Simulation summary

Crystal	System	Method	Remark	Contribution of the assigned motion to the band [%]
OH-terminated α-cristobalite SiO$_2$(101) with 4.9 single Si-OH groups per nm²	band of the bend of OH bonded to Si (mixed with the Si-O stretch of OH bonded to Si; motion of the slab's own bonds; 4 modes per cell) at the reacting site before the step La-O-H* + HfCl4 → La-O-HfCl3* + HCl (earlier: LaCp3 binds at O-H and loses Cp as CpH, then H2O replaces the grafted group's Cp with OH, releasing CpH (twice)), 1.6 nm² cell	r2SCAN+rVV10	other bonds also changed, which the equation doesn't show	40
(0001) surface of β-Si$_3$N$_4$ bearing 6.0 NH$_2$ and 6.0 NH per square nanometer	band of the rock of CH2 bonded to C and N (mixed with the rock of CH3 bonded to C; rock of CH3 bonded to N; the higher in wavenumber of 2 such; one mode per cell) at the reacting site after the step N-Hf(NH2)(NEtMe)2* + NH3 → N-Hf(NH2)2(NEtMe)* + HNEtMe (earlier: Hf(NEtMe)4 binds at N-H and loses NEtMe as HNEtMe, then NH3 replaces the grafted group's NEtMe with NH2, releasing HNEtMe), 1.5 nm² cell	r2SCAN+rVV10	the product may have lower forms	25
hydroxylated monoclinic HfO$_2$(001) slab carrying 7.6 bridging OH groups per square nanometer	band of the antisymmetric Mo-O stretch of O bonded to two Hf and Mo (mixed with the skeletal bend at Hf bonded to seven O; skeletal bend at Mo bonded to five O; the higher in wavenumber of 2 such; one mode per cell) at the reacting site after the step O-H* + O-MoO2Cl* → (O)2MoO2* + HCl (earlier: MoO2Cl2 binds at O-H and loses Cl as HCl), 1.1 nm² cell	r2SCAN+rVV10	the product may have lower forms; less sure, as it couples to atoms that were held	38